DFT results

product complex of the gas-phase protolysis Ti(N(CH3)2)3Cp + N2H4 → Ti(N(CH3)2)2(NH2NH)Cp + HN(CH3)2, singlet spin state
functional: r2SCAN-D4//ωB97X-D3(BJ)
remark: not checked against measurements
enthalpy at 298 K with respect to the infinitely separated reactants: -50.4 kJ mol⁻¹

amorphous Ga-Zn oxide (Ga:Zn = 1:2), O atom (bonded to 1 Ga and 2 Zn; 3.47 Å from the defect) at interstitial H (charge -1; as H on metal; nearest metals Zn at 1.6 Å, Zn at 1.7 Å, Ga at 2.5 Å, Zn at 2.9 Å and Zn at 2.9 Å)
functional: LAK on r2SCAN geometries
remark: such values missed their lab check; a learned potential made the glass; usually not the lowest form at this charge; includes a lasting rearrangement of the glass
C_Q (e²qQ/h) of ¹⁷O: 4.42 MHz